Calculated properties

Q: What does PET-OMat-S (machine-learned potential) give for Er2TeS (R-3m, rhombohedral)?
A: The bulk modulus is 77 GPa.